Simulation summary

Formula & Space group & System & Method & Remark & Electron affinity [eV] \\
\hline
LaLuO$_3$ & #194 & (11-20) surface plane, 3.8 Å thin film & PBEsol & - & 1.96 \\
Sr2ScSbO6 & - & (010) film, about 11 Å thick & HISS+SOC & - & 3.17 \\
ordered In$_{0.8}$Ga$_{0.2}$P$_{0.8}$As$_{0.2}$ & #119 & (100) surface plane, 6.2 Å thin film & r2SCAN & - & 4.68 \\
MnBiS$_2$Cl & #62 & (010) surface plane, 5.7 Å thin film & r2SCAN & not the ground state & 4.35 \\
Cu$_2$ZrSSeTe & #12 & (001) surface plane, 14.0 Å thin film & PBEsol & - & 4.10 \\
Cs$_2$LaAgI$_6$ & - & (10-10) thin film, slab thickness of about 7 Å & HSEsol & - & 2.18 \\
RbSnCl$_3$ & #11 & (100) surface plane, 10.9 Å thin film & HSE06 & - & 2.29 \\
PdAs2O6 & P-31m & (11-20) surface, 4.9 Å film & r2SCAN & - & 5.66 \\
B$_4$PAsSb$_2$ & #160 & (11-20) surface plane, 8.7 Å thin film & HSE06 & - & 4.41 \\
ZnSnO$_3$ & #30 & (010) surface plane, 15.6 Å thin film & HSE06 & - & 4.31 \\
La$_4$N$_2$SSe$_2$ & #12 & (010) surface plane, 8.0 Å thin film & PBEsol & - & 2.54 \\
ordered Hf$_{0.25}$Zr$_{0.5}$Ti$_{0.25}$S$_2$ & #3 & atomically thin sheet, layer count 1 & LDA & - & 5.75 \\
NiWO$_4$ & #14 & (010) surface plane, 4.7 Å thin film & PBEsol & - & 6.27 \\
CdGeBr$_4$ & #12 & atomically thin sheet, layer count 1 & rev-vdW-DF2 & - & 4.08 \\
KFeCl$_4$ & #14 & (001) surface plane, 9.7 Å thin film & HSEsol & - & 5.07 \\
CdZn$_2$Te$_3$ & #44 & (010) surface plane, 6.6 Å thin film & PBEsol & - & 3.83 \\